Calculated properties

Compound & Space group & Functional & Cell volume per atom [Å3/atom] \\
\hline
orthorhombic AuCu2RuLa4 & Pmm2, orthorhombic & PET-OMAD-S (machine-learned potential) & 24.1 \\